First-principles data

Within r2SCAN+U, Sr4MnF10 [I4/m] is found to have an averaged Sr self-IFC of 144 N/m, an averaged Mn self-IFC of 80 N/m and an averaged F self-IFC of 77 N/m.
Within r2SCAN+U, monoclinic Ag<sub>2</sub>MgMnO<sub>4</sub> [P2/m, monoclinic] is found to have an averaged Ag self-IFC of 144 N/m, an averaged Mg self-IFC of 195 N/m, an averaged Mn self-IFC of 417 N/m and an averaged O self-IFC of 221 N/m.
hexagonal MnPdAs [P-62m, hexagonal] was studied in DFT (r2SCAN), where its averaged Mn self-IFC equals 55 N/m, its averaged Pd self-IFC equals 77 N/m and its averaged As self-IFC equals 128 N/m.
monoclinic LiUNbO<sub>6</sub> [P2<sub>1</sub>/c, monoclinic] was studied in DFT (r2SCAN), where its averaged Li self-IFC equals 48 N/m, its averaged U self-IFC equals 678 N/m, its averaged Nb self-IFC equals 535 N/m and its averaged O self-IFC equals 212 N/m.
Within r2SCAN+rVV10, Cs2ReCl6 [Fm-3m] is found to have an averaged Cs self-IFC of 31 N/m, an averaged Re self-IFC of 321 N/m and an averaged Cl self-IFC of 85 N/m.
SrSiN2 [P21/c] was studied in DFT (r2SCAN), where its averaged Sr self-IFC equals 104 N/m, its averaged Si self-IFC equals 571 N/m and its averaged N self-IFC equals 320 N/m.
tetragonal Ti<sub>2</sub>Rh [I4/mmm, tetragonal] was studied in DFT (r2SCAN), where its averaged Ti self-IFC equals 177 N/m and its averaged Rh self-IFC equals 147 N/m.
rhombohedral Ca<sub>3</sub>BiO<sub>6</sub> [R-3, rhombohedral] was studied in DFT (r2SCAN), where its averaged Ca self-IFC equals 112 N/m, its averaged Bi self-IFC equals 295 N/m and its averaged O self-IFC equals 131 N/m.
Within DFT (r2SCAN), Rb2HfF6 [P-3m1] is found to have an averaged Rb self-IFC of 34 N/m, an averaged Hf self-IFC of 511 N/m and an averaged F self-IFC of 112 N/m.
Within DFT (r2SCAN), Ni2SeS [Cmm2] is found to have an averaged Ni self-IFC of 135 N/m, an averaged Se self-IFC of 131 N/m and an averaged S self-IFC of 153 N/m.
Within DFT (r2SCAN), triclinic CaAg<sub>2</sub>ZnF<sub>8</sub> [P-1, triclinic] is found to have an averaged Ag self-IFC of 220 N/m, an averaged Ca self-IFC of 139 N/m, an averaged Zn self-IFC of 163 N/m and an averaged F self-IFC of 93 N/m.
Bi4Ir2O11 [P-1] was studied in DFT (r2SCAN), where its averaged Bi self-IFC equals 166 N/m, its averaged Ir self-IFC equals 625 N/m and its averaged O self-IFC equals 181 N/m.
monoclinic Co<sub>2</sub>(AsO<sub>4</sub>)Cl [P2<sub>1</sub>/m, monoclinic] was studied in r2SCAN+U, where its averaged Co self-IFC equals 160 N/m, its averaged As self-IFC equals 760 N/m, its averaged O self-IFC equals 262 N/m and its averaged Cl self-IFC equals 87 N/m.
triclinic IrP<sub>3</sub>O<sub>9</sub> [P-1, triclinic] was studied in DFT (r2SCAN), where its averaged Ir self-IFC equals 584 N/m, its averaged P self-IFC equals 1007 N/m and its averaged O self-IFC equals 404 N/m.
Within DFT (r2SCAN), hexagonal LaPdP [P6<sub>3</sub>/mmc, hexagonal] is found to have an averaged La self-IFC of 94 N/m, an averaged Pd self-IFC of 90 N/m and an averaged P self-IFC of 113 N/m.
Within DFT (r2SCAN), Na5AuO4 [C2/m] is found to have an averaged Na self-IFC of 73 N/m, an averaged Au self-IFC of 397 N/m and an averaged O self-IFC of 158 N/m.
Within r2SCAN+rVV10, In2TeSe4 [I4/m] is found to have an averaged In self-IFC of 134 N/m, an averaged Te self-IFC of 77 N/m and an averaged Se self-IFC of 105 N/m.
Within DFT (r2SCAN), bütschliite K<sub>2</sub>Ca(CO<sub>3</sub>)<sub>2</sub> is found to have an averaged K self-IFC of 45 N/m, an averaged Ca self-IFC of 153 N/m, an averaged C self-IFC of 881 N/m and an averaged O self-IFC of 375 N/m.
Within DFT (r2SCAN), AlB2-type VB<sub>2</sub> is found to have an averaged V self-IFC of 255 N/m and an averaged B self-IFC of 309 N/m.
rhombohedral Li<sub>4</sub>SrP<sub>2</sub> [R-3m, rhombohedral] was studied in DFT (r2SCAN), where its averaged Li self-IFC equals 52 N/m, its averaged Sr self-IFC equals 72 N/m and its averaged P self-IFC equals 93 N/m.
Within r2SCAN+U, triclinic LiMn(CO<sub>3</sub>)<sub>2</sub> [P-1, triclinic] is found to have an averaged Li self-IFC of 37 N/m, an averaged Mn self-IFC of 307 N/m, an averaged C self-IFC of 878 N/m and an averaged O self-IFC of 404 N/m.
Within r2SCAN+rVV10, monoclinic Ge<sub>2</sub>TeSe [Pm, monoclinic] is found to have an averaged Ge self-IFC of 67 N/m, an averaged Te self-IFC of 80 N/m and an averaged Se self-IFC of 75 N/m.
Within r2SCAN+rVV10, ScCl3 [R-3] is found to have an averaged Sc self-IFC of 171 N/m and an averaged Cl self-IFC of 83 N/m.
rhombohedral CrV<sub>2</sub>MoO<sub>6</sub> [R3, rhombohedral] was studied in r2SCAN+U, where its averaged Cr self-IFC equals 334 N/m, its averaged V self-IFC equals 277 N/m, its averaged Mo self-IFC equals 356 N/m and its averaged O self-IFC equals 215 N/m.